Computed values

At the MACE-MPA-0 (machine-learned potential) level, Sc₃InN₄ in #15 (+1.5% equibiaxial strain in (001)) shows a strain energy of 6.618 meV/atom and an avg. in-plane stress (+ = tension) of 5.856 GPa. According to PET-OMat-S (machine-learned potential), IrNiCu3Al5 in Cm (+1.5% shear strain between [100] and [010]) has a strain energy of 0.726 meV/atom and a tangential stress of 1.094 GPa. At the PET-MAD-S 1.6 (machine-learned potential) level, rock-salt ZnO in #225 (uniaxial [111] strain of -1%) shows a strain energy of 0.731 meV/atom and an applied uniaxial stress (σ > 0 for tension) of -2.411 GPa. According to PET-MAD-S 1.6 (machine-learned potential), W₂Ru₃Ni in #8 (+1.2% equibiaxial strain in (100)) has a strain energy of 4.501 meV/atom and an avg. in-plane stress (+ = tension) of 4.478 GPa. At the SevenNet-0 (machine-learned potential) level, D022 VPt₃ (uniaxial [001] strain of -3%) shows a strain energy of 4.750 meV/atom and an applied uniaxial stress (σ > 0 for tension) of -3.209 GPa. At the DFT-PBEsol level, Ga₂Al₄N₃P₃ in #8 (+1% equibiaxial strain in (100)) shows a strain energy of 2.145 meV/atom and an avg. in-plane stress (+ = tension) of 2.328 GPa. At the vdW-DF level, delafossite LaCuO2 in R-3m (+3% biaxial strain in the (11-20) plane) shows a strain energy of 18.51 meV/atom and an avg. in-plane stress (+ = tension) of 4.995 GPa. At the DFT (LDA) level, zinc-blende SiGe in F-43m (-1.2% uniaxial strain along [001]) shows a strain energy of 1.065 meV/atom and an applied uniaxial stress (σ > 0 for tension) of -1.340 GPa.